Simulation summary

Q: What does a mean-field microkinetic model on RPBE//rev-vdW-DF2 (worse than guessing on published processes) give for thermal-mode ALD Ru on Ru(10-11) (precursor: Ru(tmm)(CO)3, tmm = trimethylenemethane, co-reactant: O3) (doses: 10 Pa for 2 s then 100 Pa for 10 s, with 5 s purges, tmm: trimethylenemethane) (remark: this model missed its lab check; the model has no sink for the precursor's carbon, so any that stays limits growth; no sign that the precursor is stable; saturation is unsure, as dense layers rebuild the surface)?
A: The highest temperature of the ALD window, scanned from 50 to 400 °C is 400 °C.

Task: estimate the optB88-vdW//rev-vdW-DF2 result for the reaction MoCl4* → MoCl3* + Cl* on Mo(110) precovered with 10.7 NH per nm² (1.12 nm² cell) (remark: the same calculation in rev-vdW-DF2 missed its lab check on clean surfaces' barriers; an adsorbed state may be short-lived).
Answer: Ea from the adsorbed reactant 0.02 eV

Q: What does r2SCAN give for interstitial C near the interface of nitrided SiO2 on the polar faces of 4H-SiC (1.2 Å into the amorphous SiO2 from interface 1, the Si face, (0001), of 4H-SiC against nitrided SiO2, bonded to 1 C + 1 H at charge +2, bonded to 1 C + 1 H + 2 Si at charge -2) (remark: one site in one model; the defect moves or rebonds away from this site; the same calculation in HSE06 missed its lab check)?
A: The effective correlation energy U (negative for negative-U behavior), charge state 0 is 2.14 eV and the effective correlation energy U (negative for negative-U behavior), charge state -1 is -0.04 eV.

Q: What does ωB97M-V//ωB97X-D3(BJ) give for the homogeneous gas reaction in which AlH(CH3)2 and SiH4 swap ligands to yield AlH2(CH3) and SiH3CH3 (remark: not checked against measurements)?
A: The enthalpy of reaction at 298 K is 3.7 kJ/mol, the ΔrG(100 °C, 1 bar) is 2.1 kJ/mol, the ΔrG(200 °C, 1 bar) is 1.3 kJ/mol, the ΔrG(300 °C, 1 bar) is 0.4 kJ/mol and the ΔrG(400 °C, 1 bar) is -0.5 kJ/mol.

Task: estimate the r2SCAN+rVV10 result for an Al atom (in C4H10AlO; bonded to O and C, and to 2 O of the surface) of the adsorbed product of the step O-H* + AlMe2(OiPr) → O-AlMe(OiPr)* + CH4 on amorphous Ta2O5 surface at a coverage of 4.7 OH per nm² (0.79 nm⁻² coverage) (remark: one small patch, and a learned potential made the glass; the surface is metastable, as it has a lower form; the product may have lower forms).
Answer: bonded Al–O distance 1.74 Å, bonded Al–C distance 1.94 Å, closest Al–O contact distance to the surface 1.82 Å, longest adsorbate–surface Al–O bond 1.84 Å and z − z(top heavy atom of the adsorbate-free surface) -0.1 Å

Q: What does HSE06 give for Be on Si's site next to vanadium (V, which isn't a vacancy) on Si's site in 4H-SiC (P63mc) (4H polytype, charge 0, spin 1/2, on the hexagonal site of Si and the quasi-cubic site of Si, about C1 symmetry, nucleus: C with 3 Si at 1.86 Å, with the most spin)?
A: The carbon-13 contact hyperfine coupling is 67.1 MHz, the dipolar ¹³C hyperfine coupling constant T (A∥ = a_iso + 2T) is 50.6 MHz, the atomic spin population (Voronoi partitioning) is 0.551 electrons, the site-projected net spin of s character (PAW sphere) is 0.019 electrons and the p contribution to the site's PAW-sphere spin magnetisation is 0.286 electrons.

Q: What does r2SCAN give for an In atom (bonded to 6 O at 2.09 to 2.22 Å) in amorphous In-Ga-Zn-O (In:Ga:Zn = 1:2:1) (no defects, quench #5) (remark: such values missed their lab check, which had only other elements; a learned potential made the glass)?
A: The ¹¹⁵In quadrupolar coupling constant C_Q is -124 MHz and the quadrupolar asymmetry is 0.89.

Task: estimate the r2SCAN result for a Ge dangling bond bonded to two Si atoms and one Ge atom near the interface between SiO2 and fully relaxed Si0.5Ge0.5(001) (0.9 Å into the Si0.5Ge0.5 from interface 1, total charge 0, reaction: Ge• + H2S → Ge-SH + H) (remark: one path at one site in one model; the released atom ends up bonded, not free; the top is that of the reactants' approach, before the bond breaks; r2SCAN's zero-point terms may not suit the hybrids; not checked against measurements).
Answer: transition-state energy relative to the isolated neutral dangling bond and gas-phase H2S 0.95 eV